{"compound": "Sn3SSe5", "space_group": "#146", "method": "rVV10", "ΔE_f [eV/atom]": -0.3}